{"formula": "lanthanum silver arsenide LaAgAs", "sg": "P63/mmc, hexagonal", "xc": "DFT-r2SCAN", "La 5d partial density of states at the Fermi level per eV per La atom": 1.83, "La 4f partial density of states at the Fermi level per eV per La atom": 0.13, "Ag 4d partial density of states at the Fermi level per eV per Ag atom": 0.070, "As 4s partial density of states at the Fermi level per eV per As atom": 0.008, "As 4p partial density of states at the Fermi level per eV per As atom": 0.12}
{"formula": "Rh-Pt compound RhPt5", "sg": "C2/m, monoclinic", "xc": "DFT-r2SCAN", "Rh 4d partial density of states at the Fermi level per eV per Rh atom": 1.58, "Pt 5d partial density of states at the Fermi level per eV per Pt atom": 1.11}
{"formula": "titanium telluride Ti5Te", "sg": "P-62m, hexagonal", "xc": "DFT-r2SCAN", "Ti 3d partial density of states at the Fermi level per eV per Ti atom": 1.13, "Te 5s partial density of states at the Fermi level per eV per Te atom": 0.014, "Te 5p partial density of states at the Fermi level per eV per Te atom": 0.093}
{"formula": "ordered Zr0.5Ti0.5Ag2", "sg": "P4/mmm, tetragonal", "xc": "DFT-r2SCAN", "Zr 4d partial density of states at the Fermi level per eV per Zr atom": 0.63, "Ti 3d partial density of states at the Fermi level per eV per Ti atom": 0.89, "Ag 4d partial density of states at the Fermi level per eV per Ag atom": 0.028}
{"formula": "Ca-Pd-Zn-Bi compound Ca2Pd5Zn2Bi", "sg": "P4/mbm, tetragonal", "xc": "DFT-r2SCAN", "Ca 3d partial density of states at the Fermi level per eV per Ca atom": 0.13, "Pd 4d partial density of states at the Fermi level per eV per Pd atom": 0.10, "Zn 3d partial density of states at the Fermi level per eV per Zn atom": 0.006, "Bi 6s partial density of states at the Fermi level per eV per Bi atom": 0.072, "Bi 6p partial density of states at the Fermi level per eV per Bi atom": 0.26}
{"formula": "N14O2Pa9", "sg": "P-3, trigonal", "xc": "DFT-r2SCAN", "Pa 6d partial density of states at the Fermi level per eV per Pa atom": 0.061, "Pa 5f partial density of states at the Fermi level per eV per Pa atom": 0.30, "O 2p partial density of states at the Fermi level per eV per O atom": 0.072, "N 2p partial density of states at the Fermi level per eV per N atom": 0.55}
{"formula": "manganese chromium sulfide Mn3CrS8", "sg": "R-3m, rhombohedral", "xc": "r²SCAN+rVV10", "Mn 3d partial density of states at the Fermi level per eV per Mn atom": 0.063, "Cr 3d partial density of states at the Fermi level per eV per Cr atom": 0.45, "S 3p partial density of states at the Fermi level per eV per S atom": 0.28}
{"formula": "lanthanum platinum germanide La2PtGe2", "sg": "C2/m, monoclinic", "xc": "DFT-r2SCAN", "La 5d partial density of states at the Fermi level per eV per La atom": 0.56, "La 4f partial density of states at the Fermi level per eV per La atom": 0.055, "Pt 5d partial density of states at the Fermi level per eV per Pt atom": 0.14, "Ge 4s partial density of states at the Fermi level per eV per Ge atom": 0.015, "Ge 4p partial density of states at the Fermi level per eV per Ge atom": 0.16}
{"formula": "BCa2N2", "sg": "I4/mmm, tetragonal", "xc": "DFT-r2SCAN", "Ca 3d partial density of states at the Fermi level per eV per Ca atom": 0.41, "B 2p partial density of states at the Fermi level per eV per B atom": 0.10, "N 2p partial density of states at the Fermi level per eV per N atom": 0.081}
{"formula": "Y-Pd-Ag compound Y4PdAg3", "sg": "P4/mmm, tetragonal", "xc": "DFT-r2SCAN", "Y 4d partial density of states at the Fermi level per eV per Y atom": 0.80, "Pd 4d partial density of states at the Fermi level per eV per Pd atom": 0.19, "Ag 4d partial density of states at the Fermi level per eV per Ag atom": 0.064}
{"formula": "Ni-Zn compound Ni2Zn3", "sg": "R-3m, rhombohedral", "xc": "DFT-r2SCAN", "Ni 3d partial density of states at the Fermi level per eV per Ni atom": 0.39, "Zn 3d partial density of states at the Fermi level per eV per Zn atom": 0.008}
{"formula": "B2 AgSc", "sg": "Pm-3m, cubic", "xc": "DFT-r2SCAN", "Sc 3d partial density of states at the Fermi level per eV per Sc atom": 0.89, "Ag 4d partial density of states at the Fermi level per eV per Ag atom": 0.063}
{"formula": "barium tin phosphide Ba8Sn2P", "sg": "C2/m, monoclinic", "xc": "DFT-r2SCAN", "Ba 5d partial density of states at the Fermi level per eV per Ba atom": 0.39, "Sn 5s partial density of states at the Fermi level per eV per Sn atom": 0.016, "Sn 5p partial density of states at the Fermi level per eV per Sn atom": 0.28, "P 3p partial density of states at the Fermi level per eV per P atom": 0.069}
{"formula": "La-Ru-Al compound La3Ru3Al", "sg": "Cmcm, orthorhombic", "xc": "DFT-r2SCAN", "La 5d partial density of states at the Fermi level per eV per La atom": 0.45, "La 4f partial density of states at the Fermi level per eV per La atom": 0.049, "Ru 4d partial density of states at the Fermi level per eV per Ru atom": 0.59, "Al 3p partial density of states at the Fermi level per eV per Al atom": 0.33}
{"formula": "zirconium iron boride Zr3Fe7B2", "sg": "R-3m, rhombohedral", "xc": "DFT-r2SCAN", "Zr 4d partial density of states at the Fermi level per eV per Zr atom": 0.68, "Fe 3d partial density of states at the Fermi level per eV per Fe atom": 0.73, "B 2p partial density of states at the Fermi level per eV per B atom": 0.24}
{"formula": "AsBi2La4Se", "sg": "P2/m, monoclinic", "xc": "r²SCAN+rVV10", "La 5d partial density of states at the Fermi level per eV per La atom": 0.45, "La 4f partial density of states at the Fermi level per eV per La atom": 0.073, "Bi 6s partial density of states at the Fermi level per eV per Bi atom": 0.001, "Bi 6p partial density of states at the Fermi level per eV per Bi atom": 0.091, "As 4s partial density of states at the Fermi level per eV per As atom": 0.002, "As 4p partial density of states at the Fermi level per eV per As atom": 0.062}